Calculated properties

HSE predicts that the (010) surface of orthorhombic BaMgS2 [No. 59] (12.5-Å-thick slab) has a surface energy per unit area of 0.50 J/m².
r²SCAN predicts that a neutral interstitial B atom in tetragonal CaLaCo4P4 [No. 123] (supercell of 40 atoms) has a N(E) within ~0.4 eV of E_F of 0.490 states/eV per atom, a spin polarisation of the electronic states near the Fermi level of 12.39 %, a total magnetization of the cell of 11.47 μB and a largest on-site spin moment of 0.758 μB.
HSE gives triclinic Mg2Hg4S2TeSe3 [No. 1] a Debye temperature from elastic constants of 179.6 K.
HSE predicts that the (010) surface of Cu2CdSiS3Se [Cm] (11.6 Å film) has an average nearest-neighbor distance of 2.231 Å, a separation of the film's two opposite outermost atomic planes of 11.62 Å and a shortest interatomic distance of 2.063 Å.
HSE gives the (11-20) surface of CaCuAs [P-6m2] (10.2 Å film) (remark: doubtful) a calculated VBM–CBM gap of 0.36 eV.
GGA-PBEsol predicts that the (010) surface of double perovskite MgLa2RhO6 (8.4-Å-thick slab) has a surface energy per unit area of 1.39 J/m².
r²SCAN predicts that rhombohedral Sc8CS4 [No. 166] has a N(E) within ~0.4 eV of E_F of 0.540 states/eV per atom.
r²SCAN gives a neutral Ru antisite on the Ni site in orthorhombic RuNiGaAl [No. 47] (32-atom cell, chemical potentials of the pure elements) a formation energy E_f of -0.10 eV.
BEEF-vdW predicts that the (11-20) surface of rhombohedral Ba2RhNi [No. 160] (6.4-Å-thick slab) has a work function φ of 2.62 eV.
PBEsol+DMFT gives tetragonal Cu2MnSiSe4 [No. 121] a largest persistent d-electron local moment in the paramagnet of 4.805 μB and a largest instantaneous d-shell magnetic moment of 4.827 μB.
TPSS predicts that Na substituting for Mg in orthorhombic MgSiN2 [Pna21] (1 in 8) (remark: doubtful: it includes the strain energy of another functional's geometry) has a substitution energy E_sub of 3.50 eV.
r²SCAN predicts that the (10-10) surface of trigonal Ge2Si [No. 164] (slab thickness 13.7 Å, H-passivated) has a calculated direct band gap of 1.120 eV.
GGA-PBEsol predicts that W substituting for Nb (site 3 of 4) in Nb2CN [P3m1] (25% W) has a N(E) within ~0.4 eV of E_F of 0.393 states/eV per atom.
BEEF-vdW predicts that tetragonal Y5Au2Sb [No. 140] has a N(E) within ~0.4 eV of E_F of 0.960 states/eV per atom.
HSE predicts that Mo replacing vanadium in gamma-VH2 [No. 225] (1 out of 16) has a N(E) within ~0.4 eV of E_F of 0.397 states/eV per atom.
optB86b-vdW predicts that Cu replacing Ti in NiAs-type TiSe (1 out of 18) has a N(E) within ~0.4 eV of E_F of 0.785 states/eV per atom.
MACE-MPA-0+D3(BJ) (machine-learned potential) gives tetragonal MgAg2SiS4 [No. 121] a K_0 of 63 GPa.
LDA gives the (100) surface of tetragonal LaRh2SbAs [No. 129] (8.8-Å-thick slab) a work function φ of 4.24 eV.
HSE predicts that the (10-10) surface of trigonal CoAg [No. 164] (9.3-Å-thick slab) has a work function φ of 4.43 eV.
r²SCAN predicts that Ti2NbGe2 [P4/mbm] has an a-axis lattice constant of 6.817 Å, a lattice constant c of 3.476 Å, a mass density of 6.864 g/cm³, an average nearest-neighbor distance of 2.576 Å and a shortest interatomic distance of 2.521 Å.
GGA-PBEsol predicts that monoclinic Pb6S5Te [No. 12] has a frequency of the lowest Γ-point optical mode (negative values denote imaginary frequencies) of 16.49 1/cm.
BEEF-vdW predicts that tetragonal Y4Au3Zn [No. 123] has a N(E) within ~0.4 eV of E_F of 0.789 states/eV per atom.
HSE predicts that Ti replacing Y in rhombohedral Y6MoO12 [No. 148] (1 out of 12) has a substitution energy E_sub of 0.94 eV.
LDA gives the (001) surface of monoclinic AuO [No. 15] (5.1-Å-thick slab) a VBM depth below vacuum of 6.50 eV.